Simulation summary

crystal	system	method	remark	⁷¹Ga C_Q [MHz]
amorphous Ga-Zn-O with Ga:Zn = 5:1	Ga atom (bonded to 4 O; 3.69 Å from the defect) at interstitial H (charge +1; as a hydroxyl; nearest metals Ga at 2.4 Å, Zn at 2.5 Å, Zn at 2.5 Å, Ga at 2.6 Å and Ga at 2.8 Å)	HSE06 on r²SCAN geometries	such values missed their lab check; a learned potential made the glass; the sign means little, as η is near 1	13.1